Pt(111)/matlockite-type BiOCl(001) interface
functional: r2SCAN+rVV10 with HSE06 band edges
electron barrier: 0.581 eV

monolayer GaTe on PdTe2
functional: r2SCAN+rVV10 with HSE06 band edges
remark: this method failed a lab check: a barrier's change between two contacts, against spectra
electron barrier: 1.07 eV
hole barrier: 1.05 eV

bcc K(110)/monoclinic TaON(100)
functional: r2SCAN+rVV10 with HSE06 band edges
remark: this method failed a lab check: a barrier's change between two metals on one substrate
electron barrier: 0.541 eV
hole barrier: 2.54 eV

hexagonal Pd2Si(10-10)/4H SiC(10-10)
functional: r2SCAN+rVV10 with HSE06 band edges
remark: this method failed a lab check: a barrier's change between two metals on one substrate
electron barrier: 1.75 eV
hole barrier: 1.39 eV

1L-ZrNCl in contact with Co(10-10)
functional: r2SCAN+rVV10 with HSE06 band edges
remark: this method failed a lab check: a barrier's change between two contacts, against spectra
electron barrier: 0.137 eV
hole barrier: 2.74 eV

1L-ZrSe3 in contact with CuZn(110)
functional: r2SCAN+rVV10 with HSE06 band edges
remark: the sheet didn't stay whole; this method failed a lab check: a barrier's change between two contacts, against spectra
electron barrier: 0.279 eV
hole barrier: 0.945 eV

monolayer SnO on NiSi2(111)
functional: r2SCAN+rVV10 with HSE06 band edges
remark: this method failed a lab check: a barrier's change between two contacts, against spectra
electron barrier: 1.64 eV
hole barrier: 2.35 eV

Fm-3m NiSi2(110) on C2221 BaNb2O6(010)
functional: r2SCAN+rVV10 with HSE06 band edges
remark: this method failed a lab check: a barrier's change between two metals on one substrate
electron barrier: 0.239 eV
hole barrier: 4.10 eV